Q: What does PET-OMat-S (machine-learned potential) give for CoTa3 in Cmcm, no. 63?
A: The lowest optical phonon at the zone centre (negative if imaginary) is 56.13 cm⁻¹.

Q: What does PBEsol give for Mn3FeNi4 in P4/mmm?
A: The lowest optical phonon at the zone centre (negative if imaginary) is 95.97 cm⁻¹.